Crystal & Symmetry & Functional & Number of 3d electrons per scandium atom in filled states & Centre of gravity of the occupied Sc 3d states with respect to the Fermi energy [eV] & Number of 3d electrons per copper atom in filled states & Centre of gravity of the occupied Cu 3d states with respect to the Fermi energy [eV] & Number of 5d electrons per gold atom in filled states & Centre of gravity of the occupied Au 5d states with respect to the Fermi energy [eV] \\
\hline
ScCuAu4Al2 & R-3m & r²SCAN & 1.9 & -2.42 & 9.8 & -2.71 & 9.6 & -5.40 \\